Task: estimate the LAK on r²SCAN geometries result for an O atom (bonded to 1 In and 2 Zn at 1.89 to 2.03 Å) in InGaZnO₄ (amorphous, low density, 5.24 g/cm³) (defect-free quenched configuration #7) (remark: such values missed their lab check; a learned potential made the glass; the sign means little, as η is near 1).
Answer: nuclear quadrupole coupling constant C_Q of ¹⁷O -3.00 MHz

Q: What does HSE06 on r²SCAN geometries give for an O atom (bonded to 1 Ga and 3 Zn; 3.35 Å from the defect) at an O vacancy holding one H (charge -1; as H on metal; the missing O was bonded to 2 In and 2 Zn; nearest metals Zn at 2.0 Å, Zn at 2.1 Å, In at 2.1 Å, In at 2.3 Å and In at 3.7 Å) in amorphous In-Ga-Zn oxide (In:Ga:Zn = 5:1:6) (remark: such values missed their lab check; a learned potential made the glass; metals trap two of the electrons, and in HSE06 such forms are almost never as stable as charge +1; includes a lasting rearrangement of the glass)?
A: The nuclear quadrupole coupling constant C_Q of ¹⁷O is -2.45 MHz.

Q: What does HSE06 on r²SCAN geometries give for an O atom (neighbours Ga at 1.87 Å (which has 5 O), In at 2.06 Å (5 O), In at 2.12 Å (5 O); 2.68 Å from the defect) at an O vacancy holding two H (charge 0; as two H on metals; the missing O was bonded to 3 In and 1 Zn; nearest metals In at 1.9 Å, In at 2.5 Å, In at 2.5 Å, Zn at 2.6 Å and In at 3.6 Å) in amorphous multicomponent oxide with In, Ga and Zn cations in a mole ratio of 5:1:3 (remark: such values missed their lab check; a learned potential made the glass)?
A: The nuclear quadrupole coupling constant C_Q of ¹⁷O is -4.93 MHz and the quadrupolar asymmetry is 0.74.

Q: What does r²SCAN with semicore states give for an O atom (bonded to 2 In and 1 Ga at 1.91 to 2.19 Å) in amorphous In-Ga mixed oxide with a molar In-to-Ga ratio of 3:1 (defect-free quenched configuration #1) (remark: such values missed their lab check; a learned potential made the glass; the sign means little, as η is near 1)?
A: The nuclear quadrupole coupling constant C_Q of ¹⁷O is -3.92 MHz.

Task: estimate the HSE06 on r²SCAN geometries result for an O atom (bonded to 2 In and 1 Ga; 2.84 Å from the defect) at an O vacancy holding two H (charge +2; as one H on metal and a hydroxyl; the missing O was bonded to 1 In and 2 Ga; nearest metals Ga at 1.8 Å, Ga at 1.9 Å, In at 2.4 Å, Ga at 3.4 Å and In at 3.8 Å) in amorphous In-Ga oxide (In:Ga = 1:1) (remark: such values missed their lab check; a learned potential made the glass; the sign means little, as η is near 1).
Answer: nuclear quadrupole coupling constant C_Q of ¹⁷O 4.73 MHz

Q: What does LAK on r²SCAN geometries give for an O atom (bonded to 4 Ga at 1.95 to 2.08 Å) in amorphous In-Ga-Zn oxide (In:Ga:Zn = 1:4:1) (defect-free, quenched sample 2) (remark: such values missed their lab check; a learned potential made the glass)?
A: The nuclear quadrupole coupling constant C_Q of ¹⁷O is 2.35 MHz.

Task: estimate the LAK on r²SCAN geometries result for an O atom (bonded to 2 In and 2 Zn; 3.02 Å from the defect) at interstitial H (charge +1; as a hydroxyl; nearest metals In at 2.5 Å, Zn at 2.5 Å, Zn at 2.5 Å, Zn at 2.7 Å and In at 2.8 Å) in amorphous In-Ga-Zn oxide (In:Ga:Zn = 1:1:4) (remark: such values missed their lab check; a learned potential made the glass; includes a lasting rearrangement of the glass).
Answer: nuclear quadrupole coupling constant C_Q of ¹⁷O -2.45 MHz

Task: estimate the HSE06 on r²SCAN geometries result for an O atom (bonded to 3 Ga; 3.70 Å from the defect) at an O vacancy (charge 0; the missing O was bonded to 1 In and 2 Ga; nearest metals In at 1.4 Å, Ga at 2.0 Å, Ga at 2.5 Å, Zn at 3.5 Å and Ga at 3.5 Å) in amorphous multicomponent oxide with In, Ga and Zn cations in a mole ratio of 2:3:1 (remark: such values missed their lab check; a learned potential made the glass).
Answer: nuclear quadrupole coupling constant C_Q of ¹⁷O 5.08 MHz

Q: What does DFT-r2SCAN give for an O atom (bonded to 3 In and 1 Zn; 3.70 Å from the defect) at interstitial H (charge +1; as a hydroxyl; nearest metals In at 2.5 Å, In at 2.7 Å, Zn at 2.7 Å, In at 2.9 Å and In at 3.1 Å) in amorphous multicomponent oxide with In, Ga and Zn cations in a mole ratio of 10:1:1 (remark: such values missed their lab check; a learned potential made the glass; the sign means little, as η is near 1)?
A: The nuclear quadrupole coupling constant C_Q of ¹⁷O is -0.62 MHz and the quadrupolar asymmetry is 0.96.

Task: estimate the LAK on r²SCAN geometries result for an O atom (bonded to 2 In and 1 Zn at 2.01 to 2.24 Å) in amorphous In-Zn oxide (In:Zn = 1:1) (defect-free, quenched sample 1) (remark: such values missed their lab check; a learned potential made the glass).
Answer: nuclear quadrupole coupling constant C_Q of ¹⁷O 1.48 MHz

Task: estimate the r²SCAN with semicore states result for an O atom (bonded to 1 In, 2 Ga and 1 Zn at 1.92 to 2.10 Å) in amorphous multicomponent oxide with In, Ga and Zn cations in a mole ratio of 1:3:2 (defect-free quenched configuration #1) (remark: such values missed their lab check; a learned potential made the glass).
Answer: nuclear quadrupole coupling constant C_Q of ¹⁷O 2.50 MHz

Task: estimate the DFT-r2SCAN result for an O atom (bonded to 2 In and 1 Ga; 2.06 Å from the defect) at an O vacancy (charge +2; the missing O was bonded to 1 Ga and 3 Zn; nearest metals Ga at 1.8 Å, Zn at 2.0 Å, Zn at 2.2 Å, Zn at 2.7 Å and In at 3.6 Å) in amorphous multicomponent oxide with In, Ga and Zn cations in a mole ratio of 2:1:2 (remark: such values missed their lab check; a learned potential made the glass).
Answer: nuclear quadrupole coupling constant C_Q of ¹⁷O 4.75 MHz and quadrupolar asymmetry 0.47

Q: What does DFT-r2SCAN give for an O atom (bonded to 3 In; 3.67 Å from the defect) at interstitial H (charge +1; as a hydroxyl; nearest metals In at 2.7 Å, In at 2.7 Å, In at 2.8 Å, In at 3.1 Å and In at 3.3 Å) in amorphous-phase In₂O₃ (remark: such values missed their lab check; a learned potential made the glass; includes a lasting rearrangement of the glass)?
A: The nuclear quadrupole coupling constant C_Q of ¹⁷O is 4.68 MHz and the quadrupolar asymmetry is 0.40.

Q: What does DFT-r2SCAN give for an O atom (bonded to 2 In and 1 Ga; 2.83 Å from the defect) at an O vacancy holding two H (charge 0; as two H on metals; the missing O was bonded to 3 In; nearest metals In at 2.0 Å, In at 2.2 Å, In at 2.3 Å, Ga at 3.0 Å and Zn at 3.1 Å) in amorphous multicomponent oxide with In, Ga and Zn cations in a mole ratio of 4:2:3 (remark: such values missed their lab check; a learned potential made the glass)?
A: The nuclear quadrupole coupling constant C_Q of ¹⁷O is 5.87 MHz and the quadrupolar asymmetry is 0.25.

Task: estimate the HSE06 on r²SCAN geometries result for an O atom (bonded to 3 Ga; 2.57 Å from the defect) at interstitial H (charge +1; as a hydroxyl; nearest metals Ga at 2.4 Å, Ga at 2.5 Å, Ga at 2.6 Å, Ga at 2.6 Å and Ga at 2.7 Å) in amorphous-phase Ga₂O₃ (remark: such values missed their lab check; a learned potential made the glass).
Answer: nuclear quadrupole coupling constant C_Q of ¹⁷O 6.78 MHz